Simulation summary

An H atom (neighbours Ga at 1.67 Å (which has 4 O); nearest O at 2.43 and 2.56 Å) at an O vacancy holding one H (charge 0; as H on metal; the missing O was bonded to 1 In, 2 Ga and 1 Zn; nearest metals Ga at 1.9 Å, Zn at 2.1 Å, Ga at 2.5 Å, In at 2.7 Å and Ga at 3.3 Å) in amorphous phase of In-Ga-Zn-O with 2:3:1 cation stoichiometry was studied in HSE06 on r2SCAN geometries (remark: a learned potential made the glass; it may ionize in a larger cell; this form is never the stable one in HSE06), where its net s spin on the atom (in its PAW sphere) equals 0.006 electrons.

Within DD-RSH-CAM, a Hf_Al center in ordered In₀.₂₅Al₀.₇₅P (space group P4̄3m, No. 215) (alloy with ordered site occupancies) (remark: this method missed its lab check on levels) is found to have a zero phonon line (hole capture at charge 0) of 2.02 eV, a relaxation energy (hole capture at charge 0) of 0.13 eV, an emission peak if radiative (hole capture at charge 0) of 1.88 eV and an emission width at 300 K (hole capture at charge 0) of 0.20 eV.

The etch step *Ge + *OH + HCl(g) → *Ge-Cl + H2O(g) (HCl turning OH into H2O; once the site has reacted with 1 HCl) on clean rutile-type GeO₂(110) (A_cell = 1.07 nm²) was studied in r2SCAN+rVV10 (remark: not checked against measurements; a better way to the gas may need less; sensitive to the slab's thickness), where its overall barrier (largest rise from any state to a later one, desorption included) equals 2.28 eV.

Within DFT-r2SCAN, an O atom (bonded to 2 Ga and 1 Zn; 3.83 Å from the defect) at interstitial H (charge +1; as a hydroxyl; nearest metals Ga at 2.5 Å, In at 2.7 Å, In at 3.0 Å, Zn at 3.0 Å and Ga at 3.1 Å) in amorphous phase of In-Ga-Zn-O with 1:2:1 cation stoichiometry (remark: not checked against measurements; a learned potential made the glass; without the cell's charged background, about 0.2 eV higher per unit of positive charge; with the core hole its sign may differ) is found to have an initial-state O 1s binding-energy shift (relative to its element's mean in the defect-free film) of 0.14 eV and an initial-state O 1s binding-energy shift (relative to the same atom without the defect) of 0.47 eV.

Within RPBE//rev-vdW-DF2, the reaction Ir(acac)(CO)2* → Ir(CH3C(O)CC(CH3)O)(CO)2* + H* on Ir(211) precovered with 1.6 acac per nm² (1.82 nm² cell, acac: acetylacetonate) (remark: the layer has a lower arrangement that the search missed; the layer rearranges into a higher form than its reference, and a lower one may exist; the search may have missed a lower arrangement of the layer) is found to have an energy of the transition state relative to the gas-phase reactant of -0.34 eV and an energy of the transition state less that on the clean surface, both relative to the gas of 0.70 eV.

an AbC AcB-stacked antiparallel heterobilayer of MgCl₂ on SnS₂ (site letters run upward, cations lowercase and anions uppercase, layers constrained to equal in-plane lattice constants) was studied in optB86b-vdW (remark: not checked against measurements), where its interlayer spacing between the facing atomic planes equals 3.097 Å, its electrostatic potential step (vacuum above minus below) equals 103.9 mV, its interlayer shear mode of rigid layers equals 18.8 cm-1 and its interlayer breathing mode of rigid layers equals 38.2 cm-1.

the reaction SiH₂SiH₂* → 2 SiH₂* on Si-terminated Mo₃Si(110) precovered with 5.9 O per nm² (slab cell with a surface area of 1.35 nm²) was studied in harmonic transition-state theory on optB88-vdW//rev-vdW-DF2 (remark: the same calculation in rev-vdW-DF2 missed its lab check on clean surfaces' barriers; the layer rearranges into a higher form than its reference, and a lower one may exist; the saddle has no imaginary mode on a rigid slab), where its log10 of the backward rate constant in s⁻¹ (300 °C, per site at unit coverages) equals 8.6.

An O atom (neighbours Ga at 1.88 Å (which has 3 O), In at 2.10 Å (5 O), In at 2.14 Å (5 O); 2.59 Å from the defect) at an O vacancy with one H 2.7 Å away (charge -1; as H on metal; the missing O was bonded to 3 In; the metals nearest to the vacant site are Ga at 1.6 Å, In at 2.1 Å, In at 2.1 Å, In at 2.2 Å and In at 3.9 Å) in amorphous phase of In-Ga-Zn-O with 10:1:1 cation stoichiometry was studied in DFT-r2SCAN (remark: not checked against measurements; a learned potential made the glass; it may ionize in a larger cell; metals trap two of the electrons, and in HSE06 such forms are almost never as stable as charge +1; without the cell's charged background, about 0.2 eV higher per unit of positive charge; with the core hole its sign may differ), where its initial-state O 1s binding-energy shift (relative to its element's mean in the defect-free film) equals -0.23 eV and its initial-state O 1s binding-energy shift (relative to the same atom without the defect) equals 0.27 eV.

Within r2SCAN with semicore states, a Ga atom (bonded to 4 O at 1.87 to 1.93 Å) in non-crystalline Ga₂O₃ (quenched, defect-free, sample ID 6) (remark: such values missed their lab check; a learned potential made the glass) is found to have a quadrupole coupling C_Q of ⁷¹Ga of -23.7 MHz.

Within LAK on r2SCAN geometries, a Zn atom (bonded to 4 O; 3.37 Å from the defect) at an O vacancy with one H 2.1 Å away (charge -1; as H on metal; the missing O was bonded to 1 Ga and 2 Zn; the metals nearest to the vacant site are Ga at 1.5 Å, Zn at 1.6 Å, Zn at 1.9 Å, Ga at 3.3 Å and Zn at 3.4 Å) in amorphous phase of In-Ga-Zn-O with 1:1:4 cation stoichiometry (remark: such values missed their lab check; a learned potential made the glass; it may ionize in a larger cell; metals trap two of the electrons, and in HSE06 such forms are almost never as stable as charge +1) is found to have a quadrupole coupling C_Q of ⁶⁷Zn of 25.9 MHz.

The (Bi_Ge + V_Ge) complex in diamond-cubic Ge (ground-state configuration in each charge state) was studied in DD-r2SCAN, where its relaxation volume (charge -2, Fermi level at the valence band top) equals -3.2 Å³, its relaxation volume (charge -2, Fermi level at the conduction band bottom) equals -18.7 Å³, its slope of the formation energy with tensile biaxial strain in the (001) plane (charge -2, Fermi level at the valence band top, minimum over orientations) equals 2 meV/%, its slope of the formation energy with tensile biaxial strain in the (001) plane (charge -2, Fermi level at the valence band top, maximum over orientations) equals 28 meV/%, its slope of the formation energy with tensile strain under uniaxial stress along [110] (charge -2, Fermi level at the valence band top, minimum over orientations) equals -36 meV/% and its slope of the formation energy with tensile strain under uniaxial stress along [110] (charge -2, Fermi level at the valence band top, maximum over orientations) equals 38 meV/%.

Within rev-vdW-DF2 on r2SCAN+rVV10 geometries, one N2 molecule on free-standing graphene with a six-atom hole (one ring) (chemisorbed) (remark: one such state, which may not be the lowest) is found to have a size of the largest atomic moment that opposes the main one (in its PAW sphere) of 0.52 μB and a size of the largest atomic moment (in its PAW sphere) of 0.52 μB.

Within r2SCAN ΔSCF, the (C_O + Sr_Zr) complex in monoclinic ZrO₂ (charge +2, on the O site with 3 Zr at 2.05 to 2.16 Å, atom: C with 2 O at 1.31 to 1.32 Å and 2 Zr at 2.36 to 2.64 Å, part of the defect) (remark: such values missed their lab check; less sure, as charge may have moved towards the hole) is found to have a core-level C 1s binding-energy shift (relative to interstitial C at charge +4) of -3.80 eV and a final-state (screening) part of the C 1s shift (relative to interstitial C at charge +4) of -0.38 eV.

A Sn_Zn center in zincblende ZnSe (spin state with total moment 0 μB for defect charge +2 and 1 μB for defect charge +1) was studied in DFT-HSE06 (remark: such energies were too low in their lab check), where its vertical emission energy if radiative (electron capture at charge +2) equals 0.67 eV, its vertical photoionization energy (electron release from charge +1) equals 1.71 eV, its vertical emission energy if radiative (hole capture at charge +1) equals 0.71 eV and its vertical photoionization energy (hole release from charge +2) equals 1.75 eV.

Within DFT-r2SCAN, Sc on Sn's site in rutile SnO2 (space group P42/mnm) (net spin 2 μB at charge +1 and 1 μB at charge 0) (remark: a lower electronic state was found; one charge would lose its carrier to a band; depends on the cell's size; this method missed its lab check) is found to have a transition level above valence band (+1/0) of -0.33 eV and a transition level below conduction band (+1/0) of 2.11 eV.

Within PBEsol on rescaled r2SCAN geometries, a free-standing 1.3 nm diameter [100] nanowire of HfSi₂ (space group Cmcm, No. 63) (30 atoms per unit cell, composition Hf₁₀Si₂₀) (remark: this method missed its lab check on elements' work functions; partly reconstructed from the ideal cut) is found to have a work function of 4.37 eV.

Within r2SCAN+rVV10, the band of the Si-Si stretch of SiH3 bonded to Si (mixed with the motion of the slab's own bonds; one mode per cell) at the reacting site after the step SiH3CH3(g) → SiH3* + CH3* (at two bonded surface atoms (bare Si and bare Si)) on otherwise H-covered Si(110) (1.3 nm² cell) (remark: the product may have lower forms; less sure, as it couples to atoms that were held) is found to have a harmonic wavenumber of 454 cm-1 and a harmonic wavenumber with D in place of H of 442 cm-1.

Ir diffusion by exchange with a vacancy in AuAl₂ (space group Fm3̄m, No. 225) (substituting for Al, as a complex with a vacant Al site) was studied in optB86b-vdW on r2SCAN geometries (remark: the same calculation in r2SCAN missed its lab check), where its activation energy of diffusion at a fixed vacancy concentration equals 0.50 eV.

The ligand transfer F* + WCl6 → Cl* + WFCl5, which hands Cl to a top Si atom (originally bonded to 3 O and 1 F) on α-cristobalite SiO₂(101) with 4.9 F atoms per nm² (1.63 nm² slab cell) was studied in r2SCAN+rVV10 (remark: not checked against measurements), where its adsorption energy before reaction (negative if bound) equals -0.44 eV, its reaction energy (from the separated reactants to the separated products) equals 0.28 eV, its reaction energy (from the separated reactants to the adsorbed products, before desorption) equals -0.17 eV and its desorption energy of the gaseous product equals 0.44 eV.

The (F_S + N_S) complex in 2H-MoS₂ (2H polytype, at the measured lattice, charge -1, Cs symmetry, local vibrational mode: the 4th highest of 5, in a phonon gap) was studied in DFT-r2SCAN, where its share of the mode's kinetic energy (on the defect's F) equals 0.21, its share of the mode's kinetic energy (on a Mo 1.98 Å from the defect's N) equals 0.18, its share of the mode's kinetic energy (on a Mo 1.99 Å from the defect's N) equals 0.17, its share of the mode's kinetic energy (on a Mo 1.96 Å from the defect's N) equals 0.13, its share of the mode's kinetic energy (on the defect's N) equals 0.03 and its angle of the motion from the c axis (for the defect's F) equals 87 degrees.

Within RPBE//r2SCAN+rVV10, the reaction La* + 3 Cl* + 2 THF(g) → La vacancy + LaCl3(THF)2(g) at a top La atom (originally bonded to 8 Cl) on (101̄0)-oriented LaCl₃ surface (1.96 nm² slab cell) (remark: not checked against measurements) is found to have an overall reaction energy per atom removed of 0.80 eV.

Within harmonic transition-state theory on rev-vdW-DF2, the reaction Al(acac)Cl* → Al(acac)* + Cl* on Al-terminated NiAl(100) (acac: acetylacetonate) (remark: this method missed its lab check on barriers; an earlier saddle may be higher) is found to have a log10 of the forward rate constant in s⁻¹ (200 °C) of 6.5, a log10 of the forward rate constant in s⁻¹ (300 °C) of 7.6, a log10 of the forward rate constant in s⁻¹ (400 °C) of 8.4 and a log10 of the backward rate constant in s⁻¹ (300 °C, per site at unit coverages) of 11.1.

Within r2SCAN+rVV10, a tetragonal P4mm PbTiO₃(001) ferroelectric capacitor with Cr(001) electrodes under short-circuit boundary conditions (16 cation planes thick, ending in TiO2 below and PbO above, bcc Cr strained to fit the film, abrupt single-domain model, polarized toward the top interface) (remark: not checked against measurements) is found to have an out-of-plane strain in the film's middle (relative to the bulk at the same in-plane lattice) of -0.7 % and a mean out-of-plane polar cation-anion offset in the bulk of 0.41 Å.

Within r2SCAN+rVV10 on r2SCAN geometries, one impact of a neutral 50 eV Ar atom on restructured a-Si₃N₄ with NH₂ and NH (55° from the surface normal, b = 1.34 Å from H (2.4 Å below top) and b = 1.36 Å from N (3.0 Å below top), T_slab = 0 K) (remark: not checked against measurements; one trajectory, not a mean; a learned potential made the glass) is found to have a lasting energy change (of the relaxed slab and whatever left it, at rest, over the untouched slab and the free projectile) of 1.92 eV.

Ru(acac)2(CO)2 adsorbed on Ru(0001) precovered with 5.7 CO per nm² (1.59 nm² cell, acac: acetylacetonate) was studied in r2SCAN+rVV10//rev-vdW-DF2 (remark: the same calculation in rev-vdW-DF2 missed its lab check on clean surfaces), where its adsorption energy (negative if bound) equals -3.55 eV and its change in adsorption energy from the clean surface (positive if weaker) equals 0.15 eV.

Within HSE06 on r2SCAN geometries, an O atom (bonded to 3 Ga; 2.72 Å from the defect) at an O vacancy holding one H (charge -1; as H on metal; the missing O was bonded to 3 Ga; nearest metals Ga at 1.6 Å, Ga at 1.7 Å, Ga at 2.1 Å, Ga at 3.2 Å and Ga at 3.6 Å) in amorphous Ga-Zn oxide (Ga:Zn = 5:1) (remark: such values missed their lab check; a learned potential made the glass; metals trap two of the electrons) is found to have a quadrupole coupling C_Q of ¹⁷O of 5.14 MHz.

Within r2SCAN+rVV10, a shorted capacitor of polar (Pca21) Hf0.5Zr0.5O2 (111) between Ru(0001) electrodes (6 cation planes thick, ordered alloy, hcp Ru strained to fit the film, single domain, polarization counted from cubic fluorite, with Ga in place of all the outermost cations and 1/2 O removed for each outermost cation at its top interface, polarized away from the top interface, planes counted from the interface that the polarization points away from) (remark: not checked against measurements) is found to have a density of states at the Fermi level in cation plane 1 of 0.049 per eV per cation, a density of states at the Fermi level in cation plane 2 of 0.0042 per eV per cation, a density of states at the Fermi level in cation plane 3 of 0.00020 per eV per cation, a density of states at the Fermi level in cation plane 4 of 0.00032 per eV per cation, a density of states at the Fermi level in cation plane 5 of 0.0056 per eV per cation and a density of states at the Fermi level in cation plane 6 of 0.12 per eV per cation.

an O vacancy near the interface of orthorhombic Hf0.5Zr0.5O2(100) on amorphous SiO2 (3.0 Å into the orthorhombic Hf0.5Zr0.5O2 from interface 1) was studied in HISS (remark: one site in one model; shallow levels aren't counted; a nearby site is lower; a lower state of another sort isn't counted), where its stable charge with the Fermi level at the VBM of orthorhombic Hf0.5Zr0.5O2 equals 2 e and its stable charge with the Fermi level at the CBM of orthorhombic Hf0.5Zr0.5O2 equals -2 e.

Within DFT-PBEsol, Cl-for-Al substitution at the NiAl(110)‖w-AlN(0001̄) (N-terminated) coincidence interface (solute coverage 1 atom per 0.93 nm², 8:11 coincidence cell, 12.4° rotation, AlN strained 3.7% and -2.7%) (remark: the same calculation in r2SCAN missed its lab check; an idealized interface, with no sites tried inside the AlN; the conductor would break within itself first) is found to have a Rice-Wang change in the work of separation per solute atom (negative if embrittling) (solute on the NiAl fracture surface) of -2.29 eV.

Within r2SCAN+rVV10, erbium-doped ZrO₂ in the polar Pca2_1 phase, Er on 6.25% of cation sites with compensating V_O on 1.56% of O sites ((001) layer biaxially strained by -2%, one Zr₃₀Er₂O₆₃ quasirandom cell, no configurational averaging) is found to have a mean polar displacement of the anions from their fluorite sites of 0.283 Å.

The ligand transfer F* + SiHCl(CH3)2 → H* + SiFCl(CH3)2, which hands H to a top In atom (originally bonded to 6 F) on (011̄2)-oriented InF₃ surface (1.17 nm² slab cell) was studied in HSE06-D3(BJ)//r2SCAN+rVV10 (remark: r2SCAN+rVV10 missed its lab check on barriers; other bonds change too), where its activation barrier (from an intermediate) equals 0.29 eV, its transition-state energy (relative to the separated reactants) equals -0.28 eV, its reverse barrier (from the adsorbed products) equals 0.77 eV and its overall barrier (largest rise from any state to a later one, desorption included) equals 0.87 eV.

substitutional carbon (C_O) with additional hydrogen near the a-Al₂O₃/a-InGaZnO₄ heterointerface (d_int = 6.9 Å (in a-InGaZnO₄, from interface #1)) was studied in HISS (remark: one site in one model; includes a wider rearrangement of the stack; an unsure charge correction; its depth differs with its charge; not checked against measurements), where its binding energy (positive if bound) relative to a free H atom (charge +4 before and after) equals 0.19 eV.